Computed values

We ran r2SCAN meta-GGA on a vanadium atom occupying a tantalum lattice site in TaNi₃ in #194 (1 out of 6) and found that its substitution energy is 0.57 eV.
We ran MEAM (force field) on CoNi₂ in #15 and found that its volume is 11.0 Å³/atom.
We ran r2SCAN meta-GGA on Se substituting for As in Rb5AgAs2 in R-3m (1 in 8) (remark: doubtful) and found that its substitution energy is -0.50 eV.
We ran r2SCAN meta-GGA on the (001) surface plane of Mn₄CuS₈ in #216 (13.8 Å thin film) (remark: not the ground state) and found that its net moment is 1.00 μB/atom.